DFT results

Crystal & Space group & Functional & Lightness (L*) & Color coordinate a* & b* (CIELAB color) & CIELAB chroma C* \\
\hline
ScIr₃B & No. 221 & DFT-r2SCAN & 74 & -2 & -8 & 9 \\
HfNbSe₄ & No. 12 & r2SCAN+rVV10 & 64 & 4 & 8 & 9 \\
PdSn4P2 & P2/m & r2SCAN+rVV10 & 75 & -2 & 5 & 6 \\
PaCuPO & No. 129 & DFT-r2SCAN & 74 & -4 & 1 & 4 \\
Y₂RhPd & No. 26 & DFT-r2SCAN & 76 & 1 & 1 & 1 \\
Sc₈C₃OS₄ & No. 166 & DFT-r2SCAN & 64 & -5 & 0.00 & 5 \\
PaPt₆In & No. 123 & DFT-r2SCAN & 81 & -1 & -1 & 1 \\
LaY₃Bi₄ & No. 65 & r2SCAN+rVV10 & 70 & 0.00 & 0.00 & 1 \\